Calculated properties

rev-vdW-DF2//r2SCAN+rVV10 predicts that an inhibitor layer of imidazole (bound by imidazole → imidazole*) on a-Al2O3 (7.2 OH/nm²) (surface cell area 1.11 nm²) (remark: r2SCAN+rVV10 missed its lab check on layers' densities and losses; one patch of a glass that a learned potential made; the slab has a lower form) has a reaction energy per added molecule (from 0 to 0.9 per nm²) of -1.45 eV. rev-vdW-DF2//r2SCAN+rVV10 predicts that an inhibitor layer of acetic acid (bound by AcOH → C2H3O2* + ½ H2) on bare copper(111) (surface cell area 1.48 nm²) (remark: r2SCAN+rVV10 missed its lab check on layers' densities and losses) has a reaction energy per added molecule (from 0 to 0.7 per nm²) of -0.52 eV, a reaction energy per added molecule (from 0.7 to 1.3 per nm²) of -0.59 eV, a reaction energy per added molecule (from 1.3 to 2 per nm²) of -0.64 eV, a reaction energy per added molecule (from 2 to 2.7 per nm²) of -0.53 eV, a reaction energy per added molecule (from 2.7 to 4 per nm²) of -0.63 eV and a reaction energy per added molecule (from 4 to 4.7 per nm²) of -0.54 eV. optB88-vdW//r2SCAN+rVV10 gives an inhibitor layer of CF3C2H4SH (bound by CF3C2H4SH → C3H4SF3* + ½ H2) on bare W(110) (1.48 nm² cell) (remark: r2SCAN+rVV10 missed its lab check on layers' densities and losses; its electronic state is in doubt) a reaction energy per added molecule (from 4 to 4.7 per nm²) of -2.17 eV, a reaction energy per added molecule (from 4.7 to 5.4 per nm²) of -1.42 eV, a reaction energy per added molecule (from 5.4 to 6.1 per nm²) of -1.88 eV and a reaction energy per added molecule (from 6.1 to 6.7 per nm²) of 3.09 eV. ωB97M-V//r2SCAN+rVV10 gives an inhibitor layer of 3-hexyne (bound by hexyne + H* → C6H11*) on amorphous HfO2 with 6.7 OH per nm² (1.19 nm² cell) (remark: r2SCAN+rVV10 missed its lab check on layers' densities and losses; one patch of a glass that a learned potential made; this layer may not form) a reaction energy per added molecule (from 0 to 0.8 per nm²) of -1.80 eV, a reaction energy per added molecule (from 0.8 to 1.7 per nm²) of -1.70 eV, a reaction energy per added molecule (from 1.7 to 2.5 per nm²) of -1.71 eV and a reaction energy per added molecule (from 2.5 to 3.3 per nm²) of -1.29 eV. r2SCAN+rVV10 gives an inhibitor layer of phenol (bound by phenol → C6H5O* + H*, opening a bond of the surface) on methylated amorphous SiO2 with 2.8 Si-CH3/nm² and 1.4 OH/nm² (model of SiOCH) (surface cell area 1.45 nm²) (remark: this method missed its lab check on layers' densities and losses; one patch of a glass that a learned potential made; the slab may have a lower form; this layer may not form) a reaction energy per added molecule (from 0 to 0.7 per nm²) of -0.91 eV, a reaction energy per added molecule (from 0.7 to 1.4 per nm²) of -0.72 eV, a reaction energy per added molecule (from 1.4 to 2.1 per nm²) of -1.12 eV, a reaction energy per added molecule (from 2.1 to 2.8 per nm²) of -0.47 eV and a reaction energy per added molecule (from 2.8 to 3.4 per nm²) of -0.77 eV. rev-vdW-DF2//r2SCAN+rVV10 predicts that an inhibitor layer of FC6H4NH2 (bound by FC6H4NH2 → C6H5NF* + ½ H2) on bare molybdenum(110) (surface cell area 1.54 nm²) (remark: r2SCAN+rVV10 missed its lab check on layers' densities and losses; the full layer is bonded otherwise than a lone molecule) has a reaction energy per added molecule (from 2 to 2.6 per nm²) of -1.68 eV and a reaction energy per added molecule (from 2.6 to 3.3 per nm²) of -0.16 eV. rev-vdW-DF2//r2SCAN+rVV10 predicts that an inhibitor layer of p-toluidine (bound by toluidine → C7H8N* + ½ H2) on bare ruthenium(0001) (surface cell area 1.57 nm²) (remark: r2SCAN+rVV10 missed its lab check on layers' densities and losses) has a reaction energy per added molecule (from 0 to 0.6 per nm²) of -2.58 eV, a reaction energy per added molecule (from 0.6 to 1.3 per nm²) of -2.44 eV, a reaction energy per added molecule (from 1.3 to 1.9 per nm²) of -2.36 eV and a reaction energy per added molecule (from 1.9 to 2.5 per nm²) of -0.12 eV.